DFT results

| Compound | Space group | Case | Method | Remark | Result |
|---|---|---|---|---|---|
| MgLa2NbO6 | R-3, rhombohedral | (11-20) surface plane, 5.7 Å film | PBEsol+DMFT | - | largest lasting moment of a d shell in the paramagnet 0.679 μB; largest instantaneous moment of a d shell 1.473 μB |
| NiSi | Pmmn, orthorhombic | (100) surface plane, 8.8 Å film | PBEsol | - | surface energy 1.80 J/m² |
| Y2H2ClI3 | P3m1, trigonal | neutral native H interstitial (H_i), 32-atom cell | rVV10 | - | net spin moment of the cell 1 μB; largest spin moment on one atom 0.097 μB |
| KNaLi2S2 | P4mm | Sr substituting for K, 1 in 4 | HSE06 | - | theoretical widest gap near the Fermi level 3.340 eV; theoretical gap between filled and empty levels 0.000 eV |
| Sc4ZrRu5 | P4/mmm, tetragonal | - | MACE-MPA-0 (machine-learned potential) | - | volume 16.9 Å³ per atom |
| TiPtSe3Te | P3m1 | - | vdW-DF | - | density of states within about 0.4 eV of the Fermi level 0.455 states/eV per atom |
| ZrCoSi3 | Cmmm, orthorhombic | (100) surface plane, 5.7 Å film | LDA | doubtful: it includes the strain energy of another functional's geometry | surface energy 2.21 J/m² |
| Ca3Cu6As3SbP2 | P31m | - | HSE06 | - | theoretical band gap 0.00 eV |
| BaTl2Cr2O8 | R-3m, rhombohedral | neutral native Ba interstitial (Ba_i), 26-atom cell, from the pure elements | optB86b-vdW | doubtful: it includes the strain energy of another functional's geometry | formation energy -0.22 eV |
| AuSb2F12 | P-1, triclinic | neutral F-site vacancy (V_F) (site 6 of 6), 30-atom cell, from the pure elements | LDA | doubtful: it includes the strain energy of another functional's geometry | formation energy 2.84 eV |
| Ag2HgSiSe3Te | Cm, monoclinic | (010) surface plane, 16.7 Å film | r2SCAN | - | ionization energy 5.80 eV |
| Rb6BiAsS8 | P-43m | - | revTPSS | - | formation energy -0.85 eV per atom |
| La4Zn3Ga | R-3m, rhombohedral | - | optPBE-vdW | - | density of states within about 0.4 eV of the Fermi level 0.971 states/eV per atom |
| Ag2CuSnSe4 | I-42m, tetragonal | (100) surface plane, 5.7 Å film | HSE06 | - | work function 5.38 eV |
| SrRhCoSi2 | I-4m2, tetragonal | neutral Co-site vacancy (V_Co), 25-atom cell | v2-sregTM | - | density of states within about 0.4 eV of the Fermi level 0.428 states/eV per atom |
| TiMo5Al2 | P-4m2, tetragonal | neutral Ti-site vacancy (V_Ti), 32-atom cell, from the pure elements | PBEsol | - | formation energy 3.97 eV |
| Mg2PtAg2Pd | Pm | - | SCAN+rVV10 | - | density of states within about 0.4 eV of the Fermi level 0.291 states/eV per atom |
| LaGa3 | C2/m | (010) surface, 10.6 Å film | r2SCAN | - | mean distance to the nearest neighbour 2.678 Å; distance between the film's outermost nuclei 8.779 Å; shortest distance between two atoms 2.448 Å |
| Sc4Ni2ZnGa | R-3m | - | HSEsol | - | theoretical band gap 0.00 eV |
| Y2Pt3Cu | P63/mmc, hexagonal | substitutional Ta on the Y site (Ta_Y), 1 in 12 | r2SCAN+SOC | doubtful: it includes the strain energy of another functional's geometry | substitution energy 2.79 eV |
| Rb2CuAuCl6 | I4/mmm, tetragonal | neutral Au-site vacancy (V_Au), 40-atom cell | ωB97X | doubtful | theoretical widest gap near the Fermi level 4.308 eV; theoretical gap between filled and empty levels 4.308 eV |
| BaPd2Ge | P63/mmc, hexagonal | (11-20) surface plane, 6.6 Å film | PET-OMat-S (machine-learned potential) | - | surface energy 0.68 J/m² |
| Be2Zn2Te3Se | Pm, monoclinic | - | PBEsol | - | density 5.391 g/cm³; mean distance to the nearest neighbour 2.405 Å; lattice constant a 6.670 Å; lattice constant b 4.020 Å; lattice constant c 7.013 Å; β of the conventional cell 90.23 ° |
| Ru2Cu3Al5 | C2/m, monoclinic | - | HSE03 | - | volume 14.1 Å³ per atom |